First-principles data

| crystal | space group | theory | Debye temperature from elastic wave velocities [K] |
|---|---|---|---|
| Mg3BeSe2Te2 | R3m | PBEsol | 236.9 |
| orthorhombic WMoRu3Rh3 | No. 38 | PBEsol | 514.6 |
| monoclinic ordered Cd0.5Hg0.5S0.5Te0.5 | No. 6 | PET-OMat-S (machine-learned potential) | 155.1 |
| rhombohedral Cu3NbSeTe3 | No. 160 | PBEsol | 224.4 |
| orthorhombic TaZrC2 | No. 59 | PBEsol | 636.9 |
| tetragonal AuMgCu2 | No. 123 | HSE06 | 275.6 |
| monoclinic ordered In0.5Ga0.25Al0.25Sb | No. 6 | PET-OMat-S (machine-learned potential) | 210.9 |
| Zn2Ga2O5 | R3m | PBEsol | 444.2 |
| In4GaSb5 | Imm2 | PET-OMAD-S (machine-learned potential) | 195.7 |
| Sn3PbSi2 | Imm2 | LDA | 254.0 |
| PtNi3Al4 | Cmmm | PBEsol | 426.8 |
| Ga5P2As3 | C2 | SevenNet-0 (machine-learned potential) | 297.5 |
| orthorhombic Sc2HfC2 | No. 71 | HSE06 | 556.1 |
| tetragonal HfRh2Ni | No. 123 | PBEsol | 405.8 |
| orthorhombic LaTaO4 | - | PBEsol | 416.4 |
| orthorhombic ordered AlP0.25As0.75 | No. 38 | PET-OMat-S (machine-learned potential) | 410.0 |